First-principles data

When P21/c HfO2 with 6.25% of the cations replaced by Nd, charge-balanced by O vacancies at 1.56% site concentration (coherent with the (001) plane of the polar phase at -2% biaxial strain, in its own most stable orientation, one SQS supercell (Hf30Nd2O63)) is calculated with r2SCAN+rVV10, the average Bader charge per Nd atom is 2.19 e, the average Bader charge per Hf atom is 2.71 e and the average Bader charge per O atom is -1.36 e. We ran r2SCAN+rVV10 on antipolar Pbca-ZrO2 with 12.5% of the host cations replaced by neodymium and 3.12% of the oxygen sites left vacant to compensate (stress-free, Zr28Nd4O62 SQS supercell, one configuration) and found that its average Bader charge per Nd atom is 2.21 e, its average Bader charge per Zr atom is 2.68 e and its average Bader charge per O atom is -1.35 e. We ran r2SCAN+rVV10 on antipolar Pbca-ZrO2 with 6.25% of the host cations replaced by neodymium and 1.56% of the oxygen sites left vacant to compensate (stress-free, Zr30Nd2O63 SQS supercell, one configuration) and found that its average Bader charge per Nd atom is 2.20 e, its average Bader charge per Zr atom is 2.69 e and its average Bader charge per O atom is -1.35 e. We ran r2SCAN+rVV10 on tetragonal (P42/nmc) Hf0.5Zr0.5O2 with Nd on 18.8% of the cation sites and compensating vacancies on 4.69% of the O sites (stress-free, one quasi-random Hf13Zr13Nd6O61 cell) (remark: the tetragonal cell is distorted, and is tetragonal only on average; nearer to cubic than to tetragonal) and found that its average Bader charge per Nd atom is 2.22 e, its average Bader charge per Hf atom is 2.72 e, its average Bader charge per Zr atom is 2.68 e and its average Bader charge per O atom is -1.37 e.